Calculated properties

strontium vanadium oxide (Sr3V2O8) (R-3m, No. 166), bismuth atom occupying a vanadium lattice site, substituted fraction x = 1/4 by r2SCAN meta-GGA -> unit-cell edge length a 5.745 Å, unit-cell parameter c 20.17 Å, ⟨d_NN⟩ (dopant site, 4-fold coordination) 1.960 Å, relative change in volume per atom 5.179 %
langasite-type La3Ga5SnO14, aluminum atom occupying a gallium lattice site (site 2 of 2), substituted fraction x = 1/10 by r2SCAN meta-GGA -> unit-cell edge length a 8.271 Å, unit-cell parameter c 5.154 Å, ⟨d_NN⟩ (dopant site, 4-fold coordination) 1.782 Å, relative change in volume per atom -0.507 %
TiZrCN (R3m, No. 160) by r2SCAN meta-GGA -> unit-cell edge length a 3.170 Å, unit-cell parameter c 15.49 Å
intermetallic SrLaAuIn (F-43m, No. 216) by r2SCAN meta-GGA -> unit-cell edge length a 7.793 Å
intermetallic Sc5Pt4Ga (P4/mmm, No. 123) by r2SCAN meta-GGA -> unit-cell edge length a 3.292 Å, unit-cell parameter c 16.55 Å
intermetallic Sc2CuGa2 (C2/m, No. 12) by r2SCAN meta-GGA -> unit-cell edge length a 9.935 Å, unit cell dimension b 4.127 Å, unit-cell parameter c 9.765 Å, volumetric mass density 5.456 g/cc, ⟨d_NN⟩ 2.589 Å, β (conventional cell) 117.1 °
intermetallic NiCu2Al (I4/mmm, No. 139) by r2SCAN meta-GGA -> unit-cell edge length a 3.516 Å, unit-cell parameter c 7.537 Å
In2S3 (R-3c), Pd substituting for In, 1 in 12 by r2SCAN meta-GGA -> unit-cell edge length a 6.566 Å, unit-cell parameter c 17.63 Å, ⟨d_NN⟩ (dopant site, 6-fold coordination) 2.485 Å, relative change in volume per atom -1.674 %